First-principles data

orthorhombic AlHHgO5Si (space group No. 62)
functional: DFT (r2SCAN)
V/N: 10 Å3/atom

rhombohedral Cd$_4$In$_5$Ga$_3$S$_{16}$ (space group R$\bar{3}$m, no. 166)
functional: DFT (r2SCAN)
V/N: 22 Å3/atom

orthorhombic TaMo$_2$Ga$_2$B$_4$ (space group Immm, no. 71)
functional: DFT (r2SCAN)
V/N: 11 Å3/atom

tetragonal TiAl$_2$Si (space group I$\bar{4}$m2, no. 119)
functional: DFT (r2SCAN)
V/N: 15 Å3/atom